DFT results

r²SCAN shifted to the HSE06 gap predicts that ZrCuSiAs-type AsLaOZn has a no(589 nm) of 3.37 and a refractive index along the c axis at 589 nm of 3.07. HSE06 predicts that V3SBr4Cl3 (Cm) has a largest magnitude of the magnetisation integrated over one V-centred atomic sphere of 1.74 Bohr magnetons.